Q: What does r2SCAN give for an O atom (bonded to 1 In, 1 Ga and 1 Zn; to 1 In, 1 Ga and 2 Zn without the defect; 3.48 Å from the defect) at interstitial H (charge +1; as a hydroxyl; nearest metals Ga at 2.5 Å, In at 2.7 Å, In at 2.7 Å, In at 2.8 Å and Zn at 3.1 Å) in a-InGaZnO₄ at a low density of 5.53 g/cm³ (remark: such values missed their lab check; a learned potential made the glass; the sign means little, as η is near 1)?
A: The quadrupole coupling C_Q of ¹⁷O is 3.62 MHz and the field-gradient asymmetry η is 0.93.